Calculated properties

gaseous MoCl2Br3⁻, triplet, anion of: tribromodichloromolybdenum / ωB97X-D3(BJ) / widest Br–Mo–Cl angle 120 degrees / angle subtended at Mo by two Cl atoms 120 degrees
gaseous MoClBr4⁻, triplet, anion of: tetrabromochloromolybdenum / ωB97X-D3(BJ) / widest Br–Mo–Cl angle 120 degrees